| crystal | experiment | functional | remark | result |
|---|---|---|---|---|
| I-42d ZnGeAs2(110) on I-42d AgInS2(110) | - | r²SCAN+rVV10 with HSE06 band edges | not checked against measurements | valence offset (film less substrate) 0.98 eV; conduction offset (film less substrate) 0.55 eV |
| Pn-3m Cu2O(110) on R-3m Ca2PI(10-14) | - | r²SCAN+rVV10 with HSE06 band edges | - | valence offset (film less substrate) -0.07 eV; conduction offset (film less substrate) -0.45 eV |
| P2₁/c ZrO₂(111̄) on top of P2₁2₁2₁ Rb₂S₅(001) | - | r²SCAN+rVV10 with HSE06 band edges | - | valence offset (film less substrate) -1.44 eV; conduction offset (film less substrate) 1.00 eV |
| P4̄m2 InGaSb₂(112) [zincblende (110)] on top of Ia3̄ Gd₂O₃(110) | - | r²SCAN+rVV10 with HSE06 band edges | 4f levels left out | valence offset (film less substrate) 2.44 eV; conduction offset (film less substrate) -2.84 eV |
| P4₂/nmc ZrO₂(101) on top of Cmcm CaSO₄(100) | - | r²SCAN+rVV10 with HSE06 band edges | - | valence offset (film less substrate) 0.17 eV; conduction offset (film less substrate) -2.35 eV |
| P4̄m2 AlInAs₂(001) [zincblende (100)] on top of I4̄2d CdGeAs₂(100), coincidence cell 4 | - | r²SCAN+rVV10 with HSE06 band edges | not checked against measurements | valence offset (film less substrate) -0.30 eV; conduction offset (film less substrate) 0.64 eV |
| Cmcm CaPtO₃(110) on top of I4/mmm Ba₂ZrS₄(001) | - | r²SCAN+rVV10 with HSE06 band edges | - | valence offset (film less substrate) 0.72 eV; conduction offset (film less substrate) 2.47 eV |
| P6₃/mmc MoTe₂(0001) on top of P4̄m2 CdZnTe₂(112) [zincblende (110)] | - | r²SCAN+rVV10 with HSE06 band edges | - | valence offset (film less substrate) 0.17 eV; conduction offset (film less substrate) -0.16 eV |
| P63mc InN(10-10) on Fd-3m Si(110) | - | r²SCAN+rVV10 | this method missed its lab check | valence offset (film less substrate) -1.20 eV; conduction offset (film less substrate) -1.87 eV |
| Pm3̄m CsPbCl₃(100) on top of Fd3̄m CoAl₂O₄(100) | - | r²SCAN+rVV10 with HSE06 band edges | - | valence offset (film less substrate) 1.18 eV |
| P3̄m1 La₂O₂S(0001) on top of P3̄m1 MgBe₂N₂(0001) | - | r²SCAN+rVV10 with HSE06 band edges | - | valence offset (film less substrate) -1.33 eV; conduction offset (film less substrate) -2.67 eV |
| P4̄m2 AlInAs₂(001) [zincblende (100)] on top of I4̄2d MgSiAs₂(001), coincidence cell 2 | - | HSE06 | not checked against measurements | valence offset (film less substrate) 0.12 eV; conduction offset (film less substrate) -0.22 eV |
| I4̄2d ZnSnP₂(100) on top of F4̄3m AlP(100), coincidence cell 2 | - | HSE06 | not checked against measurements | valence offset (film less substrate) 0.69 eV; conduction offset (film less substrate) 0.15 eV |
| R-3m TlErS2(0001) on I41/amd ScVO4(100) | - | r²SCAN+rVV10 with HSE06 band edges | 4f levels left out | valence offset (film less substrate) 3.96 eV; conduction offset (film less substrate) 1.63 eV |
| F-43m AlAs(110) on P-4m2 InGaP2(112) [zincblende (110)], fit 4 | - | r²SCAN+rVV10 | this method missed its lab check | valence offset (film less substrate) -0.19 eV; conduction offset (film less substrate) 0.10 eV |
| P4̄m2 InGaSb₂(112) [zincblende (110)] on top of F4̄3m InAs(110), coincidence cell 2 | - | r²SCAN+rVV10 with HSE06 band edges | not checked against measurements | valence offset (film less substrate) 0.66 eV; conduction offset (film less substrate) 0.49 eV |
| I4̄2d ZnSnP₂(110) on top of P4̄m2 InGaP₂(100) [zincblende (110)] | - | r²SCAN+rVV10 with HSE06 band edges | not checked against measurements | valence offset (film less substrate) 0.02 eV; conduction offset (film less substrate) -0.04 eV |
| F-43m GaP(110) on Fd-3m Ge(110), fit 3 | the interface of Ge with GaP: valence band offset 0.8 eV (Ge's edge is the higher, (110) face, amorphous Ge on GaP(110), photoemission), conduction band offset 0.77 eV (GaP's edge is the higher, (110) face, amorphous Ge on GaP(110), photoemission) | r²SCAN+rVV10 with dielectric-dependent hybrid r²SCAN band edges | this method missed its lab check | valence offset (film less substrate) -1.13 eV; conduction offset (film less substrate) 0.56 eV |
| P4̄m2 InGaSb₂(100) [zincblende (110)] on top of I4̄2d ZnSnSb₂(110) | - | r²SCAN+rVV10 | not checked against measurements | valence offset (film less substrate) -0.02 eV; conduction offset (film less substrate) -0.23 eV |
| R3̄m YOF(0001) on top of I4₁/amd YPO₄(110) | - | r²SCAN+rVV10 with HSE06 band edges | - | valence offset (film less substrate) 0.62 eV; conduction offset (film less substrate) -0.59 eV |
| Cmce Bi₂TeO₆(010) on top of Pnma MoO₃(100) | - | r²SCAN+rVV10 with HSE06 band edges | - | valence offset (film less substrate) 2.18 eV; conduction offset (film less substrate) 1.94 eV |
| P1̄ HfZrO₄(001) [baddeleyite (001)] on top of P4₂/nmc ZrO₂(001) | - | r²SCAN+rVV10 with HSE06 band edges | - | valence offset (film less substrate) 0.58 eV; conduction offset (film less substrate) 0.25 eV |
| Fdd2 PdF₄(110) on top of Pmc2₁ AlInN₂(010) [wurtzite (10-10)] | - | r²SCAN+rVV10 with HSE06 band edges | - | valence offset (film less substrate) -0.83 eV; conduction offset (film less substrate) -0.39 eV |
| P-4m2 AlInP2(100) [zincblende (110)] on P-3m1 Ba3MgNb2O9(11-20) | - | r²SCAN+rVV10 with HSE06 band edges | - | valence offset (film less substrate) 3.23 eV; conduction offset (film less substrate) 1.16 eV |
| Fd-3m Ge(110) on I-42d CdSiAs2(110) | - | r²SCAN+rVV10 with dielectric-dependent hybrid r²SCAN band edges | not checked against measurements | valence offset (film less substrate) 0.83 eV; conduction offset (film less substrate) -0.10 eV |
| P4̄m2 AlInAs₂(001) [zincblende (100)] on top of Fd3̄m ZnFe₂O₄(100) | - | r²SCAN+rVV10 with HSE06 band edges | - | valence offset (film less substrate) 1.95 eV; conduction offset (film less substrate) 0.47 eV |
| F4̄3m CdS(100) on top of P3₁21 Te(101̄0) | Te on CdS: Schottky barrier for electrons 1.1 eV | r²SCAN+rVV10 with HSE06 band edges | - | valence offset (film less substrate) -1.09 eV; conduction offset (film less substrate) 0.61 eV |
| F-43m ErNiSb(110) on Cmcm BaPdS2(110) | - | r²SCAN+rVV10 with HSE06 band edges | 4f levels left out | valence offset (film less substrate) 1.07 eV; conduction offset (film less substrate) 0.27 eV |
| P3̄m1 SnS₂(0001) on top of R3̄m BaTiF₆(112̄0) | - | r²SCAN+rVV10 with HSE06 band edges | - | valence offset (film less substrate) 3.33 eV; conduction offset (film less substrate) -1.02 eV |
| P4/nmm LaCuOSe(100) on top of Fm3̄m CsH(111) | - | r²SCAN+rVV10 with HSE06 band edges | - | valence offset (film less substrate) 0.62 eV; conduction offset (film less substrate) 0.02 eV |
| P4̄m2 InGaP₂(100) [zincblende (110)] on top of I4₁/amd TaBO₄(100) | - | r²SCAN+rVV10 with HSE06 band edges | - | valence offset (film less substrate) 3.21 eV; conduction offset (film less substrate) -0.30 eV |
| I4̄2d ZnSnAs₂(100) on top of P4̄m2 AlInAs₂(001) [zincblende (100)], coincidence cell 3 | - | r²SCAN+rVV10 with dielectric-dependent hybrid r²SCAN band edges | not checked against measurements | valence offset (film less substrate) 0.44 eV; conduction offset (film less substrate) -0.53 eV |